Within RPBE + a Boltzmann size-effect model, Lu2Au2In (space group P4/mbm) ((110) top surface, current along [001], single crystal with fully diffuse surfaces) (remark: not checked against measurements; its bulk resistivity comes from a calculation that missed its lab check; the phonons aren't converged; the lattice has imaginary phonons at 295 K in one or more functionals) is found to have a film resistivity ρ at t = 5 nm, T = 295 K of 26.5 μΩ·cm, a film resistivity ρ at t = 10 nm, T = 295 K of 24.8 μΩ·cm and a film resistivity ρ at t = 20 nm, T = 295 K of 24.0 μΩ·cm. Nb3B4 (niobium boride) (space group Immm) ((001) single crystal, in-plane transport perpendicular to [100], fully diffuse surface scattering (p = 0)) was studied in r²SCAN + a Boltzmann size-effect model (remark: not checked against measurements; its bulk resistivity comes from a calculation that missed its lab check), where its film resistivity ρ at t = 5 nm, T = 295 K equals 18.5 μΩ·cm, its film resistivity ρ at t = 10 nm, T = 295 K equals 14.7 μΩ·cm and its film resistivity ρ at t = 20 nm, T = 295 K equals 12.4 μΩ·cm. MoPt2-type WPt2 ((111) single crystal, in-plane transport perpendicular to [1-10], fully diffuse surface scattering (p = 0)) was studied in r²SCAN + a Boltzmann size-effect model (remark: not checked against measurements; its bulk resistivity comes from a calculation that missed its lab check), where its film resistivity ρ at t = 5 nm, T = 295 K equals 59.4 μΩ·cm, its film resistivity ρ at t = 10 nm, T = 295 K equals 47.9 μΩ·cm and its film resistivity ρ at t = 20 nm, T = 295 K equals 41.7 μΩ·cm. α-molybdenum monoboride ((110) single crystal, in-plane transport perpendicular to [1-10], fully diffuse surface scattering (p = 0)) was studied in r²SCAN + a Boltzmann size-effect model (remark: not checked against measurements; its bulk resistivity comes from a calculation that missed its lab check), where its film resistivity ρ at t = 5 nm, T = 295 K equals 30.8 μΩ·cm, its film resistivity ρ at t = 10 nm, T = 295 K equals 23.6 μΩ·cm and its film resistivity ρ at t = 20 nm, T = 295 K equals 19.8 μΩ·cm. Within r²SCAN + a Boltzmann size-effect model, D1a WNi4 ((001) single crystal, in-plane transport perpendicular to [100], fully diffuse surface scattering (p = 0)) (remark: not checked against measurements; its bulk resistivity comes from a calculation that missed its lab check) is found to have a film resistivity ρ at t = 5 nm, T = 295 K of 51.6 μΩ·cm, a film resistivity ρ at t = 10 nm, T = 295 K of 41.8 μΩ·cm and a film resistivity ρ at t = 20 nm, T = 295 K of 36.9 μΩ·cm. α-WB (space group I41/amd) (averaged over orientations, single crystal with fully diffuse surfaces) was studied in r²SCAN + spin-orbit coupling + a Boltzmann size-effect model (remark: not checked against measurements; its bulk resistivity comes from a calculation that missed its lab check), where its film resistivity ρ at t = 5 nm, T = 295 K equals 27.7 μΩ·cm, its film resistivity ρ at t = 10 nm, T = 295 K equals 22.1 μΩ·cm, its film resistivity ρ at t = 20 nm, T = 295 K equals 19.2 μΩ·cm and its film resistivity ρ at t = 50 nm, T = 295 K equals 17.6 μΩ·cm. Within PBEsol + a Boltzmann size-effect model, the Ta-Ir compound TaIr (space group Pmma) ((001) surface orientation, [010] transport direction, no grain boundaries, purely diffuse surface scattering) (remark: not checked against measurements; its bulk resistivity comes from a calculation that missed its lab check; the lattice has imaginary phonons at 295 K in one or more functionals) is found to have a film resistivity ρ at t = 5 nm, T = 295 K of 30.1 μΩ·cm, a film resistivity ρ at t = 10 nm, T = 295 K of 27.7 μΩ·cm and a film resistivity ρ at t = 20 nm, T = 295 K of 26.4 μΩ·cm. ScPtGa (space group Pnma) ((110) top surface, current in that plane and perpendicular to [001], single crystal with fully diffuse surfaces) was studied in r²SCAN + a Boltzmann size-effect model (remark: not checked against measurements; its bulk resistivity comes from a calculation that missed its lab check), where its film resistivity ρ at t = 5 nm, T = 295 K equals 37.5 μΩ·cm, its film resistivity ρ at t = 10 nm, T = 295 K equals 30.2 μΩ·cm and its film resistivity ρ at t = 20 nm, T = 295 K equals 26.7 μΩ·cm. Within r²SCAN + spin-orbit coupling + a Boltzmann size-effect model, the Pd-In compound Pd2In (space group Pnma) (orientation-averaged, single crystal, diffuse surface scattering (p = 0)) (remark: not checked against measurements; its bulk resistivity comes from a calculation that missed its lab check) is found to have a film resistivity ρ at t = 5 nm, T = 295 K of 29.9 μΩ·cm, a film resistivity ρ at t = 10 nm, T = 295 K of 22.3 μΩ·cm, a film resistivity ρ at t = 20 nm, T = 295 K of 18.2 μΩ·cm and a film resistivity ρ at t = 50 nm, T = 295 K of 15.6 μΩ·cm. Ta3B4 (tantalum boride) (space group Immm) ((100) surface orientation, [010] transport direction, no grain boundaries, purely diffuse surface scattering) was studied in r²SCAN + a Boltzmann size-effect model (remark: not checked against measurements; its bulk resistivity comes from a calculation that missed its lab check), where its film resistivity ρ at t = 5 nm, T = 295 K equals 25.0 μΩ·cm, its film resistivity ρ at t = 10 nm, T = 295 K equals 17.6 μΩ·cm and its film resistivity ρ at t = 20 nm, T = 295 K equals 13.7 μΩ·cm.